We ran transition-state theory on ωB97M-V//r²SCAN+rVV10 on the reaction O-H* + MoOF4 → O-MoF4(OH)* on a-SiO$_2$ (4.1 OH/nm²) (A = 1.45 nm², P = 10 Pa) (remark: r2SCAN+rVV10 missed its lab check on sticking probabilities; one patch of a glass that a learned potential made; the product can fall back, so it assumes a further step that takes 1 s; the slab has a lower form; with estimated vibrations) and found that its log10 of the net rate per site in s⁻¹, ignoring competing reactions (150 °C) is -12.9, its log10 of the net rate per site in s⁻¹, ignoring competing reactions (250 °C) is -13.1, its log10 of the net rate per site in s⁻¹, ignoring competing reactions (350 °C) is -13.3 and its log10 of the net rate per site in s⁻¹, ignoring competing reactions (450 °C) is -13.4.